DFT-PBE run on ordered SrHf0.5Ti0.5O3 (space group I4/m, no. 87), (100)-oriented surface, film thickness 8.5 Å finished: ionization potential = 6.01 eV
PET-OMat-S (machine-learned potential) run on Sc3AlGa4S12 (space group R3, no. 146) finished: bulk modulus = 70 GPa
DFT-PBE run on Mg2ZnSTe2 (space group P3m1, no. 156), (11-20)-oriented surface, film thickness 8.7 Å finished: ionization potential = 5.72 eV
DFT-r2SCAN run on In4Ga3BAl2Sb10 (space group C2) finished: harmonic average of the effective mass of holes over crystal directions = 0.076 m_e, formation energy referenced to the C2221 phases of In2Ga2AlSb5 and In2B2AlSb5 = 2.484 meV per atom
CHGNet 0.3.0+D3(BJ) (machine-learned potential) run on ordered Hf0.5Zr0.5O2 (space group I4_1/a, no. 88) finished: cell volume per atom = 11.3 Å³ per atom
SevenNet-0 (machine-learned potential) run on TiMoC (space group I-4m2, no. 119) finished: softest optical mode frequency at q = 0 (negative if unstable) = 131.9 1/cm
DFT-PBEsol run on GaAl5Sb5As (space group Pm, no. 6) finished: D_calc = 4.372 g/cm^3, mean nearest-neighbour (NN) spacing = 2.598 Å, a-axis lattice constant = 7.445 Å, cell parameter along the b axis = 4.305 Å, lattice parameter c = 10.53 Å, interaxial angle β in the conventional cell = 90.08 deg
DFT-PBE run on SiGeO4 (space group Cmmm), (010) surface, 6.2 Å film finished: theoretical lowest direct band-gap energy E_dir = 2.298 eV